First-principles data

| Formula | Space group | System | Theory | Remark | Surface energy [J m⁻²] |
|---|---|---|---|---|---|
| TaNb2Co9 | R-3m | (0001) surface, 6.2 Å film | DFT-PBEsol | - | 2.93 |
| Hf3Cr2N5 | I4/mmm | (001) surface, 10.9 Å film | DFT-PBEsol | - | 1.06 |
| SrZnGa2 | Cmcm, orthorhombic | (110) surface plane, 8.5 Å film | r2SCAN+D3(BJ) | - | 0.93 |
| Sc4CP2 | Pbam | (010) surface, 10.3 Å film | r2SCAN+D3(BJ) | - | 1.96 |
| WPd12 | Im-3, cubic | (001) surface plane, 11.0 Å film | DFT-HSE06 | doubtful: it includes the strain energy of another functional's geometry | 1.63 |
| Pb3S2Se | Immm, orthorhombic | (100) surface plane, 4.2 Å film | DFT-r2SCAN | - | 0.22 |
| Sc6ZnBi2 | P-62m, hexagonal | (10-10) surface plane, 13.5 Å film | r2SCAN+D3(BJ)-ATM+SOC | doubtful: it includes the strain energy of another functional's geometry | 1.18 |
| thenardite-type cadmium orthosilicate | - | (001) surface plane, 8.9 Å film | DFT-HSE06 | - | 0.85 |
| Mg4PtSi2 | R-3m | (11-20) surface, 11.0 Å film | HISS | doubtful: it includes the strain energy of another functional's geometry | 0.95 |
| SrY2Ni4Ga2 | C2/m, monoclinic | (010) surface plane, 6.1 Å film | DFT-r2SCAN | - | 1.38 |
| RbNaO | P4/nmm, tetragonal | (100) surface plane, 8.1 Å film | DFT-HSE06 | - | 0.29 |
| Zr3W3N4 | C2, monoclinic | (100) surface plane, 7.8 Å film | MACE-MPA-0 (machine-learned potential) | - | 1.74 |
| Co2Sb3 | R-3c, rhombohedral | (10-11) surface plane, 10.5 Å film | DFT-PBEsol | - | 1.31 |
| Y3GeTe2 | Immm, orthorhombic | (100) surface plane, 6.3 Å film | DFT-PBEsol | - | 1.18 |
| Y3MnAl3Si2 | P-62m, hexagonal | (10-10) surface plane, 17.7 Å film | DFT-r2SCAN | not the ground state; doubtful: it includes the strain energy of another functional's geometry | 1.37 |
| MgZr2Au3 | P4/mmm, tetragonal | (110) surface plane, 8.7 Å film | SevenNet-0 (machine-learned potential) | - | 0.97 |
| Co3Ni | R-3m, rhombohedral | (11-20) surface plane, 7.3 Å film | HSE03 | doubtful: it includes the strain energy of another functional's geometry | 1.92 |
| MnPtCuAl | F-43m, cubic | (110) surface plane, 4.2 Å film | DFT-PBEsol | - | 1.68 |
| Ga2Al3As3Sb2 | Imm2, orthorhombic | (100) surface plane, 8.3 Å film | MS-B86bl | doubtful: it includes the strain energy of another functional's geometry | 0.58 |
| Ti4VN4 | I4/m, tetragonal | (001) surface plane, 8.4 Å film | TM | doubtful: it includes the strain energy of another functional's geometry | 1.86 |
| Ti8Zn | I4/mmm, tetragonal | (001) surface plane, 7.8 Å film | WC | doubtful: it includes the strain energy of another functional's geometry | 2.00 |
| LaPd5Ag2 | I4/mmm | (100) surface, 6.2 Å film | DFT-r2SCAN | - | 1.33 |
| MgRuAs | P-62m, hexagonal | (10-10) surface plane, 5.8 Å film | DFT-PBEsol | - | 1.55 |
| Fe2IrRh6 | C2/m, monoclinic | (100) surface plane, 12.4 Å film | BEEF-vdW | doubtful: it includes the strain energy of another functional's geometry | 2.18 |